Within r2SCAN with spin–orbit coupling, electrons in the conduction band of SnAlCuSe4 (I-4, #82) (remark: The undoped crystal's own electrons and holes change the coefficient by 10 μV/K or more up to 10¹⁸ per cm³ at 900 K, and the second set's often at heavier doping and lower temperature too. Those values hang on the gap, and on giving electrons and holes the same relaxation time. r2SCAN usually makes a gap too narrow. HSE06 gives these bands a gap of 1.52 eV) is found to have a 300 K Seebeck coefficient when doped to 1e+18 carriers per cubic centimeter of -285 uV/K, a 300 K Seebeck coefficient when doped to 1e+19 carriers per cubic centimeter of -122 uV/K, a 300 K Seebeck coefficient when doped to 1e+20 carriers per cubic centimeter of -87 uV/K and a 300 K Seebeck coefficient when doped to 1e+21 carriers per cubic centimeter of -38 uV/K.